First-principles data

Calculations on a Nb atom (bonded to 5 O, and to O of the surface) of intact adsorbed Nb(OEt)5 on hydroxylated (0001) surface of α-Al<sub>2</sub>O<sub>3</sub> with a bridging OH density of 15.3 nm⁻² (coverage = 0.73/nm2) with r2SCAN ΔSCF on r2SCAN+rVV10 geometries (remark: not checked against measurements; less sure for a transition metal in a compound) yield an initial-state part of the Nb 3d5/2 shift (relative to Nb bonded to 5 O in gaseous Nb(OEt)5) of 0.34 eV.